{"formula": "amorphous SiO2 surface with an OH density of 4.1 nm⁻²", "case": "reaction O-H* + Ru(tmm)(CO)3 → O-Ru(CO)3(tmm·H)* (Ru(tmm)(CO)3 = tricarbonyl(trimethylenemethane)ruthenium) at a full inhibitor layer of butyltrihydroxysilane (bound by Si(nBu)(OH)3 + H* → SiC4H11O2* + H2O; 2.8 per nm²), less one molecule per cell,, surface cell area 1.45 nm², p = 10 Pa", "xc": "transition-state theory on optB88-vdW//r²SCAN+rVV10", "remark": "not checked against measurements; one patch of a glass that a learned potential made; the slab has a lower form; with estimated vibrations", "Arrhenius E_a of the reaction from the adsorbed state at 250 °C [eV]": 0.84, "log10 of the forward rate constant from the adsorbed state (s⁻¹) at 250 °C": 3.9, "common logarithm of the rate coefficient for the reverse process (per second) at 250 °C": 4.7, "log10(r_fwd / s⁻¹) per site at 250 °C, reverse reaction neglected": -1.8}